Simulation summary

Crystal  Space group  System  Theory  Remark  Result
SnSeS  Imma, No. 74  neutral missing sulfur atom (v_S), 24-atom cell, from the pure elements  LDA  doubtful: it includes the strain energy of another functional's geometry  defect formation enthalpy ΔHf 1.58 eV
δ′-niobium nitride  P63/mmc, No. 194  -  r2SCAN+rVV10  -  near-Fermi-level density of states (DOS, window half-width ≈ 0.4 eV) 0.180 states/eV per atom
FeTi2S2Se2  C2/m  (001) surface, 10.5 Å film  PBEsol  doubtful  work function Φ 4.81 eV
boron oxide  R-3c, No. 167  two-dimensional structure, 1 layer  HSE06@PBE  -  ionisation energy 8.66 eV
ordered Hf0.2Zr0.8N  C2/m, No. 12  oxygen incorporated on the nitrogen sublattice (O_N) (site 1 of 3), 1 in 15  MACE-MPA-0 (machine-learned potential)  -  substitutional energy -1.59 eV
silver indium telluride(110) slab  I-42d, No. 122  4.5 Å film  PET-MAD-S 1.6 (machine-learned potential)  -  E_surf 0.25 J/m^2
CrTiN2(110) slab  P4/mmm, No. 123  8.4 Å film  PET-OMat-S (machine-learned potential)  -  E_surf 0.88 J/m^2
Pd3Mn3Si2Ge  P-6, No. 174  -  PBE  -  net spin moment 1.03 μB per atom